Computed values

HSE06 run on HfZrO4 (Pc, monoclinic), Ti incorporated on the Hf sublattice (TiHf), total magnetic moment 1 μB for q = +1 and 0 μB for q = 0 (remark: the same atoms are lower as another defect; such values missed their lab check) finished: effective mode energy in charge state +1, one-dimensional +1/0 configuration coordinate = 30 meV, lattice relaxation energy in charge state 0, starting from the relaxed structure of charge state +1 = 1.51 eV, Huang–Rhys factor S for relaxation in charge state 0 from the geometry of charge state +1 = 39, effective mode energy in charge state 0, one-dimensional +1/0 configuration coordinate = 34 meV, FWHM at 0 K of the luminescence from electron capture by a centre of charge +1 = 0.62 eV
r2SCAN run on HfO2 (Pca21, orthorhombic), Mg incorporated on the Hf sublattice (MgHf), total magnetic moment 1 μB for q = +1 and 0 μB for q = 0, metastable configuration at q = 0 (remark: the same atoms are lower as another defect; such values missed their lab check) finished: effective mode energy in charge state +1, one-dimensional +1/0 configuration coordinate = 28 meV, lattice relaxation energy in charge state 0, starting from the relaxed structure of charge state +1 = 1.18 eV, Huang–Rhys factor S for relaxation in charge state 0 from the geometry of charge state +1 = 28, effective mode energy in charge state 0, one-dimensional +1/0 configuration coordinate = 37 meV, FWHM at 0 K of the luminescence from electron capture by a centre of charge +1 = 0.57 eV
HSE06 run on α-quartz SiO2 (P3221, trigonal), Zr–Zr complex (ZrSi–ZrSi), total magnetic moment 1 μB for q = +1 and 0 μB for q = 0 (remark: it has rearranged away from the named sites; the pair isn't bound at some charges; one vibration describes it poorly; such values missed their lab check) finished: effective mode energy in charge state +1, one-dimensional +1/0 configuration coordinate = 21 meV, Huang–Rhys factor S for relaxation in charge state 0 from the geometry of charge state +1 = 91, effective mode energy in charge state 0, one-dimensional +1/0 configuration coordinate = 21 meV, FWHM at 0 K of the luminescence from electron capture by a centre of charge +1 = 0.58 eV
r2SCAN run on InGaZnO4 (P2/m, monoclinic), Si–vacancy complex (SiGa–VIn), with an ordered cation distribution, In sublattice site surrounded by 6 O at 2.19 Å on average, net spin moment 2 μB when the charge is +2 and 1 μB when it is +1 (remark: the same atoms are lower as another defect; one vibration describes it poorly; such values missed their lab check) finished: effective mode energy in charge state +2, one-dimensional +2/+1 configuration coordinate = 39 meV, Huang–Rhys factor S for relaxation in charge state +1 from the geometry of charge state +2 = 31, effective mode energy in charge state +1, one-dimensional +2/+1 configuration coordinate = 48 meV
r2SCAN run on sapphire (Al2O3), Na incorporated on the Al sublattice (NaAl), total magnetic moment 2 μB for q = 0 and 1 μB for q = -1 (remark: less sure for a partly filled level; such values missed their lab check) finished: effective mode energy in charge state 0, one-dimensional 0/-1 configuration coordinate = 41 meV, lattice relaxation energy in charge state -1, starting from the relaxed structure of charge state 0 = 0.67 eV, Huang–Rhys factor S for relaxation in charge state -1 from the geometry of charge state 0 = 9.9, effective mode energy in charge state -1, one-dimensional 0/-1 configuration coordinate = 43 meV, FWHM at 0 K of the luminescence from electron capture by a centre of charge 0 = 0.59 eV